DFT results

r2SCAN run on W15Ru48Al (Fmm2) finished: bulk modulus B = 327 GPa
PBEsol run on In2IrSr (Cmcm) finished: bulk modulus B = 65 GPa
r2SCAN+rVV10 run on MgNa2Br4 (Pbam) finished: bulk modulus B = 27 GPa
r2SCAN+rVV10 run on CsAsF6 (R-3) finished: bulk modulus B = 20 GPa
r2SCAN run on Mn15Ni16Ru (Fm-3m) finished: bulk modulus B = 156 GPa
r2SCAN run on W3NbTa6 (P4/mmm) finished: bulk modulus B = 228 GPa
r2SCAN run on Zn2K3HF6 (I4/mmm) finished: bulk modulus B = 58 GPa
r2SCAN run on Cd3Hg (P63/mmc) finished: bulk modulus B = 47 GPa
r2SCAN run on Sr2Si5N8 (Pmn21) finished: bulk modulus B = 169 GPa
r2SCAN+rVV10 run on ThBiTe (P4/nmm) finished: bulk modulus B = 73 GPa
r2SCAN run on La3ThN4 (Pm-3m) finished: bulk modulus B = 147 GPa
r2SCAN run on V5SiC2 (Immm) finished: bulk modulus B = 245 GPa